HSE06 gives Ca₂Ge₃Ru₄SiSr₂ [#107] (+0.8% isotropic strain within the (001) plane) an average DOS within approximately ±0.4 eV of the Fermi level of 0.246 states/eV per atom, a total energy per atom referenced to zero strain of 1.733 meV atom⁻¹ and an average in-plane stress (tensile positive) of 1.501 GPa.
r2SCAN-L gives O₃PbTi [#11] (-3% isotropic strain within the (100) plane) a total energy per atom referenced to zero strain of 7.692 meV atom⁻¹ and an average in-plane stress (tensile positive) of -2.216 GPa.
HSE06 gives Cd₃S₄Se₂Zn₃ [#156] a calculated bandgap of 2.22 eV.
GGA-PBEsol gives Ge₂NiSrZn [#107] a calculated bandgap of 0.00 eV.
HSE12 predicts that GeO₄Ti [#9] (-1% isotropic strain within the (100) plane) has a lowest optical phonon frequency at Γ (imaginary shown as negative) of 17.18 1/cm.
MACE-MPA-0 (machine-learned potential) gives AgLiS [#216] (remark: without LO-TO splitting) a highest-frequency Γ mode without LO–TO splitting of 223 1/cm.
LAK gives AlW2Mo5 [I4/mmm] an average DOS within approximately ±0.2 eV of the Fermi level of 0.651 states/eV per atom.
GFN1-xTB (tight binding) predicts that GeSi₆Sn [#111] (-1.2% isotropic strain within the (001) plane) has a lowest optical phonon frequency at Γ (imaginary shown as negative) of 57.61 1/cm.
HSE06+D3 gives C₂CuN₃ [#63] a volume per atom of 14.8 Å^3/atom.
GGA-PBEsol predicts that rock-salt RaSe has a formation energy from the elements of -1.91 eV per atom.
evGW@r2SCAN predicts that CuNa₅O₄ [#12] has a calculated smallest valence-to-conduction band gap at the same k-point of 3.900 eV.
HISS predicts that MgPSb₃Si₂Zn [#1] (remark: doubtful: it includes the strain energy of another functional's geometry) has a mixing energy relative to MgZnSi₂P₄ and MgZnSi₂Sb₄ in the I-4 structure of 28.64 meV atom⁻¹.
GGA-PBEsol predicts that CsLi₂RbSe₂ [#99] has a lowest optical phonon frequency at Γ (imaginary shown as negative) of 60.80 1/cm, a mean high-frequency relative permittivity of 4.397, a lattice thermal conductivity at 300 K, averaged over x, y and z of 1.206 W/m-K, a κ_L (⊥ c, 300 K) of 1.501 W/m-K, a c-axis phonon thermal conductivity κ_ph at T = 300 K of 0.618 W/m-K and an isotropic average of the lattice thermal conductivity tensor at 300 K in the absence of isotopic disorder of 1.221 W/m-K.
r2SCAN+D3(BJ) predicts that HfSe₃TeTi [#156] (remark: without LO-TO splitting) has a highest-frequency Γ mode without LO–TO splitting of 285 1/cm.
r²SCAN predicts that NaYOsH6 [F-43m] (at 4 GPa) has a volume per atom of 9.2 Å^3/atom.
HSE06 gives Rb4HgP2 [R-3m] a calculated bandgap of 1.35 eV.
GGA-PBEsol gives BiO₂Y₂ [#139] a ρ of 7.078 g/cm^3, an avg. NN distance r_NN of 2.471 angstrom, a length of lattice vector a of 3.837 angstrom and an Y-site bond length averaged over the 4 nearest neighbours of 2.209 angstrom. In the lab, it shows a = 3.872, c = 13.235 Å (ThCr2Si2 type, polycrystal, nominal O content x = 1.4, reductive, powder XRD Rietveld).
PET-OMat-S (machine-learned potential) gives Ba₃O₉SrTa₂ [#164] (+1% isotropic strain within the (0001) plane) a total energy per atom referenced to zero strain of 1.876 meV atom⁻¹ and an average in-plane stress (tensile positive) of 1.823 GPa.
r²SCAN gives AuLaPtZn [#160] a basal-plane ρλ of 12.35 10⁻¹⁶ Ω m² and a c-axis resistivity scaling figure of merit (ρ_0λ) of 21.65 10⁻¹⁶ Ω m².
PBEsol+SOC predicts that Al₃Pd₂Sr [#191] has an average DOS within approximately ±0.2 eV of the Fermi level of 0.603 states/eV per atom.
rVV10 predicts that C₂H₃AgClN [#11] (under an applied pressure of 1.5 GPa) has a volume per atom of 12.5 Å^3/atom.
GGA-PBEsol predicts that Lu₃MgO [#47] has a formation energy from the elements of -1.12 eV per atom.
rVV10 gives WTe2O8 [P-3m1] a calculated bandgap of 0.00 eV.
MACE-MPA-0 (machine-learned potential) predicts that As₄Mg₂PbSn₃ [#6] has a shear sound speed (polycrystalline) of 1.737 km s⁻¹ and a Debye characteristic temperature from elastic data of 196.7 K.